First-principles data

* titanium impurity at the CSL Σ5 (210)[001] symmetric tilt boundary in fcc rhodium, area per solute atom of 0.81 nm²: RPBE (remark: the same calculation in r2SCAN missed its lab check) segregation energy from a substitutional site in bulk Rh (negative if bound) (most stable site) -0.07 eV